Calculated properties

Q: What does LAK ΔSCF on r²SCAN geometries give for an In atom (with a share of the trapped electrons; neighbours O at 2.24, 2.24, 2.26, 2.32 and 2.41 Å; nearest metal In at 3.04 Å; 1.75 Å from the defect) at an O vacancy (charge 0; the missing O was bonded to 3 In; nearest metals In at 1.5 Å, In at 1.8 Å, In at 3.0 Å, In at 3.6 Å and In at 3.7 Å) in amorphous In2O3 (remark: not checked against measurements; a learned potential made the glass)?
A: The In 3d core-level shift (CLS) from the mean In binding energy in the pristine film is -0.09 eV.